Within r2SCAN's bands fitted to HSE06's (with spin-orbit coupling), CsNbN₂ (space group Fd-3m, no. 227) (temperature: 600, bands: hse06, doping: 21) is found to have a band gap of the bands used, in HSE06 with spin-orbit coupling, negative for an overlap of 2.58 eV.
Li₄SrSb₂ (space group R-3m, no. 166) (temperature: 600, bands: hse06, doping: 20) was studied in r2SCAN's bands fitted to HSE06's (with spin-orbit coupling), where its band gap of the bands used, in HSE06 with spin-orbit coupling, negative for an overlap equals 0.97 eV.
Within r2SCAN's bands fitted to HSE06's (with spin-orbit coupling), KTaTe₂ (space group P6₃/mmc, no. 194) (temperature: 600, bands: hse06, doping: 20) is found to have a band gap of the bands used, in HSE06 with spin-orbit coupling, negative for an overlap of 0.74 eV.
Within r2SCAN's bands fitted to HSE06's (with spin-orbit coupling), CuScTe₂ (space group P3m1, no. 156) (temperature: 600, bands: hse06, doping: 20) is found to have a band gap of the bands used, in HSE06 with spin-orbit coupling, negative for an overlap of 0.56 eV.
Cs₂KAu₃Sb₂ (space group R-3m, no. 166) (temperature: 600, bands: hse06, doping: 20) was studied in r2SCAN's bands fitted to HSE06's (with spin-orbit coupling), where its band gap of the bands used, in HSE06 with spin-orbit coupling, negative for an overlap equals 1.62 eV.
beta-BiI (space group C2/m) was studied in r2SCAN's bands fitted to HSE06's (with spin-orbit coupling), where its band gap of the bands used, in HSE06 with spin-orbit coupling, negative for an overlap equals 0.02 eV.
CaGeTe₂ (space group Pm, no. 6) was studied in r2SCAN's bands fitted to HSE06's (with spin-orbit coupling), where its band gap of the bands used, in HSE06 with spin-orbit coupling, negative for an overlap equals 1.12 eV.
Within r2SCAN's bands fitted to HSE06's (with spin-orbit coupling), BiSbI₂ (space group C2/m, no. 12) (temperature: 600, bands: hse06, doping: 20) is found to have a band gap of the bands used, in HSE06 with spin-orbit coupling, negative for an overlap of 0.69 eV.
Mg₂RuH₄ (space group Cmcm, no. 63) (temperature: 600, bands: hse06, doping: 21) was studied in r2SCAN's bands fitted to HSE06's (with spin-orbit coupling), where its band gap of the bands used, in HSE06 with spin-orbit coupling, negative for an overlap equals 1.62 eV.
Ba₂TiSnO₆ (space group Fm-3m, no. 225) (temperature: 600, bands: hse06, doping: 21) was studied in r2SCAN's bands fitted to HSE06's (with spin-orbit coupling), where its band gap of the bands used, in HSE06 with spin-orbit coupling, negative for an overlap equals 4.48 eV.